{"compound": "Al2 Ge2 O7", "space_group": "C2/m, No. 12", "method": "EV93", "average electron effective mass [mₑ]": 0.37}
{"compound": "Mg3BeS4", "space_group": "R-3m", "method": "DFT-LDA", "average electron effective mass [mₑ]": 0.37}
{"compound": "Al3 As3 In1 Sb1", "space_group": "P3m1, No. 156", "method": "r2SCAN+SOC", "average electron effective mass [mₑ]": 0.12}
{"compound": "InGa2BAs2P2", "space_group": "Cm", "method": "DFT-LDA", "remark": "doubtful: the gap is so narrow that the bands may be inverted", "average electron effective mass [mₑ]": 0.08}
{"compound": "InScGe2O7", "space_group": "C2", "method": "GGA-PBEsol", "average electron effective mass [mₑ]": 0.37}
{"compound": "Al2 As1 In1 P2", "space_group": "Cm, No. 8", "method": "r2SCAN meta-GGA", "remark": "doubtful", "average electron effective mass [mₑ]": 0.33}
{"compound": "Ag1 Ba2 F1 O2", "space_group": "R-3m, No. 166", "method": "PBEsol+D3", "average electron effective mass [mₑ]": 0.85}
{"compound": "Ac1 Ag2 B1 S4", "space_group": "I222, No. 23", "method": "TPSS", "average electron effective mass [mₑ]": 0.57}
{"compound": "Hg1 Rb2 Se1", "space_group": "Fm-3m, No. 225", "method": "r2SCAN meta-GGA", "average electron effective mass [mₑ]": 0.38}
{"compound": "AgCuPbSiTe4", "space_group": "I-4", "method": "r2SCAN meta-GGA", "average electron effective mass [mₑ]": 0.94}
{"compound": "Mg1 O6 Ru1 Si2", "space_group": "C2/m, No. 12", "method": "HSE06 hybrid DFT", "average electron effective mass [mₑ]": 0.46}
{"compound": "Ca4 O5 Sr1", "space_group": "C2/m, No. 12", "method": "r2SCAN meta-GGA", "remark": "doubtful", "average electron effective mass [mₑ]": 0.56}
{"compound": "Al1 Bi1 Ca2 O6", "space_group": "I4/m, No. 87", "method": "SCAN", "average electron effective mass [mₑ]": 0.41}
{"compound": "Rb4TlBr5", "space_group": "I4", "method": "GGA-PBEsol", "average electron effective mass [mₑ]": 0.58}
{"compound": "chalcopyrite ZnGeN2", "method": "TASK", "average electron effective mass [mₑ]": 0.20}
{"compound": "Cd1 S1 Te4 Zn4", "space_group": "I-4, No. 82", "method": "GGA-PBEsol", "average electron effective mass [mₑ]": 0.09}
{"compound": "Li2 S3 Se1 Ta2", "space_group": "P3m1, No. 156", "method": "mBJ", "average electron effective mass [mₑ]": 0.57}
{"compound": "C2 Si1 Ti1", "space_group": "P-4m2, No. 115", "method": "DFT-LDA", "average electron effective mass [mₑ]": 0.49}
{"compound": "AgCuCdSiTe4", "space_group": "I-4", "method": "r2SCAN+SOC", "average electron effective mass [mₑ]": 0.07}
{"compound": "S2 Se2 Si1 Sn1", "space_group": "C2, No. 5", "method": "SCAN+rVV10", "average electron effective mass [mₑ]": 0.68}
{"compound": "Br4 K2 Te1", "space_group": "I4/mmm, No. 139", "method": "BEEF-vdW", "remark": "doubtful", "average electron effective mass [mₑ]": 0.68}
{"compound": "Ca2 La1 O6 Ta1", "space_group": "R-3, No. 148", "method": "GGA-PBEsol", "average electron effective mass [mₑ]": 0.76}
{"compound": "Ag1 Cl6 Cs1 Sn1", "space_group": "P312, No. 149", "method": "r2SCAN meta-GGA", "average electron effective mass [mₑ]": 1.24}
{"compound": "O4 Pt1 Zn2", "space_group": "Cmmm, No. 65", "method": "DFT-LDA", "average electron effective mass [mₑ]": 0.29}